Simulation summary

## hexagonal GaTi4O2S in #187
TM results
mean atomic volume: 12.4 Å3/atom